DFT results

## NaCaCdSb [F4̄3m, cubic], lattice parameters set to NaCaCdBi values
hybrid DFT (HSE06) results
calculated minimum direct band gap: 0.253 eV

## InGa₇Se₆S₂ [P3m1, trigonal], uniaxial strain ∥ [112̄0]: -1%
HSEsol+SOC results
calculated minimum direct band gap: 1.747 eV